formula; method; remark; rate per path of descending the step by a hop (25 °C) [s⁻¹]; rate per path of descending the step by a hop (100 °C) [s⁻¹]; rate per path of descending the step by a hop (250 °C) [s⁻¹]; rate per path of descending the step by a hop (400 °C) [s⁻¹]
a single Au adatom at a close-packed step of Ag(100); transition-state theory on r2SCAN+rVV10; this method missed its lab check on barriers; 0.072; 36; 43000; 2.2e+06
lone Bi adatom at a square-microfaceted A step on Ru(0001); transition-state theory on RPBE with PBEsol's prefactor; the same calculation in r2SCAN+rVV10 missed its lab check on barriers; 2.1e+06; 2.9e+07; 5.7e+08; 3e+09
isolated Zn adatom at a close-packed step edge of Nb(110); transition-state theory on PBEsol; the same calculation in r2SCAN+rVV10 missed its lab check on barriers; 75000; 2.2e+06; 1.1e+08; 9e+08
isolated Ir adatom at a close-packed step edge of Ni(100); transition-state theory on RPBE; "the same calculation in r2SCAN+rVV10 missed its lab check on barriers; the adatom is metastable, as it's lower once it enters or rearranges the surface"; 1.5e-13; 1.8e-08; 0.011; 17
lone Bi adatom at a square-microfaceted A step on Hf(0001); transition-state theory on RPBE with PBEsol's prefactor; "the same calculation in r2SCAN+rVV10 missed its lab check on barriers; the slab's magnetism may be an artefact"; 4.1; 780; 310000; 8.6e+06
a single Pd adatom at an A step (with a square microfacet) of Ir(111); transition-state theory on RPBE with r2SCAN+rVV10's prefactor; the same calculation in r2SCAN+rVV10 missed its lab check on barriers; 780000; 1.5e+07; 4.4e+08; 2.8e+09